We ran DFT-r2SCAN on a C dangling bond (backed by three Si, a C adatom over a second-layer C) with added H near the interface of SiO2 on the polar faces of 4H-SiC (0.4 Å into the amorphous SiO2 from interface 1, the Si face, (0001), of 4H-SiC against SiO2) (remark: one site in one model; a lower structure may be missing; the same calculation in HSE06 missed its lab check) and found that its binding energy (positive if bound) relative to interstitial H 7.0 Å into the 4H-SiC (Fermi level at the VBM of 4H-SiC) is 1.23 eV, its binding energy (positive if bound) relative to interstitial H 7.0 Å into the 4H-SiC (Fermi level at mid-gap of 4H-SiC) is 3.83 eV and its binding energy (positive if bound) relative to interstitial H 7.0 Å into the 4H-SiC (Fermi level at the CBM of 4H-SiC) is 3.42 eV.